DFT results

vdW-DF-cx predicts that the P_O defect (site 6 of 8) in monoclinic AlGa3SiO8 (No. 8) (1 in 16) has a net magnetic moment of the simulation cell (spin only) of 1 Bohr magnetons and a largest atomic spin magnetic moment of 0.330 Bohr magnetons.
HSE06 hybrid DFT gives a neutral Ta vacancy in Ta2CrS6 (C2/m) (36-atom cell) a net magnetic moment of the simulation cell (spin only) of 11 Bohr magnetons and a largest atomic spin magnetic moment of 2.874 Bohr magnetons.
DFT (PBEsol) predicts that the Cr_Ta defect in L12 Rh3Ta (1 in 8) (remark: doubtful) has a net magnetic moment of the simulation cell (spin only) of 0.191 Bohr magnetons and a largest atomic spin magnetic moment of 0.486 Bohr magnetons.
r2SCAN0 gives the Te_Bi⁰ defect (6-fold site) in triclinic Bi2Te2S (No. 2) (30-atom cell) (remark: doubtful) a net magnetic moment of the simulation cell (spin only) of 0.000 Bohr magnetons and a largest atomic spin magnetic moment of 0.000 Bohr magnetons.
r2SCAN meta-GGA gives the As_S defect in orthorhombic ordered RbCuS0.5Te0.5 (No. 38) (1 in 6) a net magnetic moment of the simulation cell (spin only) of 1 Bohr magnetons and a largest atomic spin magnetic moment of 0.266 Bohr magnetons.
DFT (PBEsol) predicts that the V_Cs⁰ defect in trigonal CoScCs2Br6 (No. 164) (30-atom cell) has a net magnetic moment of the simulation cell (spin only) of 7 Bohr magnetons and a largest atomic spin magnetic moment of 2.042 Bohr magnetons.
r2SCAN+D3(BJ) predicts that the Pd_Al defect in Rh2O3(II)-type alumina (1 in 16) has a net magnetic moment of the simulation cell (spin only) of 1 Bohr magnetons and a largest atomic spin magnetic moment of 0.581 Bohr magnetons.
PBEsol+U gives the Pt_Zn defect in ZnO (zinc oxide) (1 in 18) a net magnetic moment of the simulation cell (spin only) of 2 Bohr magnetons and a largest atomic spin magnetic moment of 1.181 Bohr magnetons.
DFT (PBEsol) predicts that the Mn_Tl defect (9-fold site) in orthorhombic FeTl3Cl5 (No. 69) (1 in 12) has a net magnetic moment of the simulation cell (spin only) of 20 Bohr magnetons and a largest atomic spin magnetic moment of 4.190 Bohr magnetons.
DFT-LDA gives the Br_Mg defect in tetragonal MgC2 (magnesium acetylide) (No. 136) (1 in 16) a net magnetic moment of the simulation cell (spin only) of 1 Bohr magnetons and a largest atomic spin magnetic moment of 0.285 Bohr magnetons.
r2SCAN meta-GGA gives the V_Ru⁰ defect in monoclinic FeRuSr2O6 (No. 12) (40-atom cell) a net magnetic moment of the simulation cell (spin only) of 23.96 Bohr magnetons and a largest atomic spin magnetic moment of 3.062 Bohr magnetons.
DFT-LDA predicts that the V_O⁰ defect (next to 2 Fe and 1 Sc) in orthorhombic Fe2BiScO6 (No. 38) (30-atom cell) (remark: not the ground state) has a net magnetic moment of the simulation cell (spin only) of 28 Bohr magnetons and a largest atomic spin magnetic moment of 3.854 Bohr magnetons.
HSE06 hybrid DFT predicts that the Pd_Co defect (site 2 of 2) in orthorhombic Al6Ni3Co2Rh (No. 38) (1 in 4) (remark: doubtful) has a net magnetic moment of the simulation cell (spin only) of 5.544 Bohr magnetons.
TM predicts that the Ta_Zr defect (next to 3 S and 3 Se) in a sheet of TiZr2S3Se3 (1 in 6) has a net magnetic moment of the simulation cell (spin only) of 1 Bohr magnetons and a largest atomic spin magnetic moment of 0.186 Bohr magnetons.
DFT (PBEsol) predicts that the Ir_Cu defect in stannite copper zinc germanium selenide (No. 121) (1 in 8) (remark: doubtful: the moment doesn't fit the electron count, so bands are partly filled on this k-mesh) has a net magnetic moment of the simulation cell (spin only) of 0.962 Bohr magnetons and a largest atomic spin magnetic moment of 0.387 Bohr magnetons.
r2SCAN+rVV10 predicts that the Be_Ni defect in O1-nickel dioxide (1 in 9) has a net magnetic moment of the simulation cell (spin only) of 2 Bohr magnetons and a largest atomic spin magnetic moment of 0.287 Bohr magnetons.